Computed values

We ran rev-vdW-DF2 on an ordered monolayer of the phosphonic acid C10H6F17O3P (R-PO(OH)2 → RPO3H* + H*, R = 1H,1H,2H,2H-perfluorodecyl, H* on a surface anion) on pristine m-HfO2(001) (Γ = 1.9 molecules nm⁻², 1/cell) (remark: this kind of calculation missed its lab check; such changes were mostly too negative; protons moved, so the layer isn't quite the equation's product; includes a rearrangement of the surface; the reference surface relaxed to a lower form) and found that its coating-induced vacuum level shift without band bending is -0.81 eV.